DFT results

The band of the Hf-Cl stretch of Cl bonded to Hf (one mode per cell) at the reacting site before the step HfCl3* → HfCl2* + Cl* (earlier: HfCl4 dissociates at its bond to Cl) on bare monoclinic HfO2(-111) (1.3 nm² cell) was studied in GGA-PBEsol (remark: not checked against measurements), where its per-cell infrared absorption intensity for light polarized normal to the surface equals 31 km/mol. Within r²SCAN+rVV10, the band of the O-H stretch of OH bonded to three La (the higher in wavenumber of 2 such; 3 modes per cell) at the reacting site before the step O-H* + MoO2Cl2 → O-MoO2Cl* + HCl on hydroxyl-terminated hexagonal La$_2$O$_3$(0001) with a surface OH density of 10.0 nm⁻² (1.2 nm² cell) (remark: not checked against measurements; one of several forms of this termination) is found to have a per-cell infrared absorption intensity for light polarized normal to the surface of 21 km/mol. The band of the antisymmetric Si-H stretch of SiH3 bonded to Si (one mode per cell) at the reacting site after the step Si2H6(g) → Si2H5* + H* (at two neighbouring top atoms (bare Si and bare Si)) on otherwise H-terminated Si(111) (1.2 nm² cell) was studied in GGA-PBEsol (remark: not checked against measurements; the product may have lower forms), where its per-cell infrared absorption intensity for light polarized normal to the surface equals 0.1 km/mol. The band of the antisymmetric N-H stretch of NH2 bonded to Si (2 modes per cell) at the reacting site after the step N-H* + HfCl4 → N-HfCl3* + HCl on NH$_2$-terminated α-cristobalite SiO$_2$(101) (4.9 NH$_2$/nm²) (1.6 nm² cell) was studied in GGA-PBEsol (remark: not checked against measurements; one of several forms of this termination; the product may have lower forms), where its per-cell infrared absorption intensity for light polarized normal to the surface equals 6.9 km/mol. The band of the rock of BH2 bonded to two Ge (mixed with the twist of BH2 bonded to two Ge; one mode per cell) at the reacting site after the step B2H6(g) → BH3* + BH3(g) (at the two atoms of one dimer (bare Ge and bare Ge)) on (001) face of germanium (2×1 structure, rest of the surface covered with H) (2.6 nm² cell) was studied in r²SCAN+rVV10 (remark: not checked against measurements; the product may have lower forms), where its per-cell infrared absorption intensity for light polarized normal to the surface equals 0.0 km/mol. The band of the C-H stretch of CH3 bonded to N (one mode per cell) at the reacting site after the step Hf(NMe2)4 → Hf(NMe2)3* + NMe2* on bare GaN(10-10) (1.0 nm² cell) was studied in GGA-PBEsol (remark: not checked against measurements; the product may have lower forms; rough, from few k-points), where its I$_{IR}$ per cell (in-plane, x + y) equals 21 km/mol. Within HSE06-D3(BJ), the band of the bend of NH bonded to three Al (the higher in wavenumber of 2 such; one mode per cell) at the reacting site after the step O-H* + HfCl4 → O-HfCl3* + HCl on OH/H-terminated AlN(10-10) (one OH on each surface Al, one H on each surface N) (0.9 nm² cell) (remark: not checked against measurements; this method's intensities are noisy here, and weak ones by twofold or more; the product may have lower forms) is found to have a per-cell infrared absorption intensity for light polarized normal to the surface of 0.0 km/mol. Within GGA-PBEsol, the band of the symmetric Si-C stretch of CH3 bonded to Si (one mode per cell) at the reacting site after the step SiHMe3 → SiMe3* + H* on Ir(111) (clean) (1.0 nm² cell) (remark: not checked against measurements; the product may have lower forms) is found to have a per-cell infrared absorption intensity for light polarized normal to the surface of 7.7 km/mol. The band of the up-and-down vibration of H bonded to three Rh (4 modes per cell) at the reacting site after the step SiH3* → SiH2* + H* (earlier: SiH4 dissociates at its bond to H) on Rh(111) (clean) (1.0 nm² cell) was studied in GGA-PBEsol (remark: not checked against measurements; two H had left the Si atom beforehand, which the equation doesn't show; the product may have lower forms), where its per-cell infrared absorption intensity for light polarized normal to the surface equals 0.1 km/mol. The band of the rock of CH3 bonded to O (2 modes per cell) at the reacting site after the step N-H* + Hf(MeCp)2Me(OMe) → N-Hf(MeCp)2(OMe)* + CH4 on β-Si$_3$N$_4$(0001) functionalized with NH$_2$ at 6.0/nm² and NH at 6.0/nm² (1.5 nm² cell) was studied in GGA-PBEsol (remark: not checked against measurements; the product may have lower forms), where its per-cell infrared absorption intensity for light polarized normal to the surface equals 0.2 km/mol. Within r²SCAN+rVV10, the band of the up-and-down vibration of H bonded to three Ru (mixed with the in-plane vibration of H bonded to three Ru; one mode per cell) at the reacting site after the step C5H5* → C5H4* + H* (earlier: Cp is adsorbed alone) on Ru(0001) (clean) (1.0 nm² cell) (remark: not checked against measurements; the product may have lower forms) is found to have a per-cell infrared absorption intensity for light polarized normal to the surface of 0.0 km/mol. Within GGA-PBEsol, the band of the bend of CH bonded to two C and Ru (mixed with the C-C stretch of CH bonded to two C and Ru; the 4th highest in wavenumber of 6 such; 2 modes per cell) at the reacting site after the step RuCp2 → Ru(C5H5)* + C5H5* on Al(111) (clean) (1.1 nm² cell) (remark: not checked against measurements; the product may have lower forms) is found to have a per-cell infrared absorption intensity for light polarized normal to the surface of 0.1 km/mol. The band of the rock of CH3 bonded to Al (mixed with the rock of CH3 bonded to Ga; the highest in wavenumber of 4 such; one mode per cell) at the reacting site before the step AlMe2* → AlMe* + Me* (earlier: AlMe3 monomer dissociates at its bond to Me) on bare amorphous InGaZnO$_4$ (1.2 nm² cell) was studied in GGA-PBEsol (remark: not checked against measurements; one small patch, and a learned potential made the glass), where its per-cell infrared absorption intensity for light polarized normal to the surface equals 5.4 km/mol. The band of the bend of SiH bonded to two Ge and Si (2 modes per cell) at the reacting site after the step SiH4(g) → SiH3* + H* (at the two atoms of one dimer (bare Si and bare Si)) on clean Si$_{0.25}$Ge$_{0.75}$(001)-2×1 (2.5 nm² cell) was studied in rev-vdW-DF2 (remark: not checked against measurements; the product may have lower forms), where its per-cell infrared absorption intensity for light polarized normal to the surface equals 0.2 km/mol. Within rev-vdW-DF2, the band of the umbrella of CH3 bonded to Si (3 modes per cell) at the reacting site after the step O-H* + SiMe3(NMe2) → O-SiMe3* + HNMe2 on OH/H-terminated GaAs(110) (one OH on each surface Ga, one H on each surface As) (1.4 nm² cell) (remark: not checked against measurements; the product may have lower forms) is found to have a per-cell infrared absorption intensity for light polarized normal to the surface of 12 km/mol. Within r²SCAN+rVV10, the band of the antisymmetric C-H stretch of CH3 bonded to Si (6 modes per cell) at the reacting site after the step SiMe3(NMe2) → SiMe3* + NMe2* on Mo(110), with half a layer of O in threefold hollows (2×1) (1.1 nm² cell) (remark: not checked against measurements; the product may have lower forms) is found to have a per-cell infrared absorption intensity for light polarized normal to the surface of 17 km/mol. Within GGA-PBEsol, the band of the O-H stretch of OH bonded to Al (one mode per cell) at the reacting site before the step O-H* + SiMe3(NMe2) → O-SiMe3* + HNMe2 on hydroxylated α-Al$_2$O$_3$(1-102) slab bearing 4.1 terminal and 4.1 bridged OH per square nanometer of surface (1.2 nm² cell) (remark: not checked against measurements) is found to have a per-cell infrared absorption intensity for light polarized normal to the surface of 16 km/mol. The band of the antisymmetric C-H stretch of CH3 bonded to Si (6 modes per cell) at the reacting site after the step SiMe3(NMe2) → SiMe3* + NMe2* on Au(111) (clean) (1.2 nm² cell) was studied in rev-vdW-DF2 (remark: not checked against measurements; the real surface's full reconstruction is left out; the product may have lower forms), where its per-cell infrared absorption intensity for light polarized normal to the surface equals 12 km/mol. The band of the rock of CH3 bonded to Si (mixed with the antisymmetric Si-C stretch of CH3 bonded to Si; the 2nd highest in wavenumber of 3 such; 2 modes per cell) at the reacting site after the step Si-H* + SiMe3(NMe2) → Si-SiMe3* + HNMe2 on H/4H-SiC(0001) (1 ML, Si on-top sites) (1.0 nm² cell) was studied in rev-vdW-DF2 (remark: not checked against measurements; the product may have lower forms), where its per-cell infrared absorption intensity for light polarized normal to the surface equals 0.0 km/mol. Within r²SCAN+rVV10, the band of the antisymmetric C-H stretch of CH2 bonded to C and N (one mode per cell) at the reacting site after the step Si-H* + Hf(NEtMe)4 → Si-Hf(NEtMe)3* + HNEtMe on Si$_{0.5}$Ge$_{0.5}$(100)-(2×1) with the single dangling bond of every dimer atom passivated by H (1.2 nm² cell) (remark: not checked against measurements; one random arrangement of the alloy; the product may have lower forms) is found to have a per-cell infrared absorption intensity for light polarized normal to the surface of 16 km/mol. The band of the wag of SH2 bonded to Zn (mixed with the rock of SH2 bonded to Zn; the higher in wavenumber of 2 such; one mode per cell) at the reacting site after the step S-H* + SiMe3(NMe2) → S-SiMe3* + HNMe2 on zinc-blende ZnS(110) slab bearing two intact H$_2$S, one SH and one H for every three surface Zn atoms (1.2 nm² cell) was studied in r²SCAN+rVV10 (remark: not checked against measurements; the product may have lower forms), where its per-cell infrared absorption intensity for light polarized normal to the surface equals 0.3 km/mol.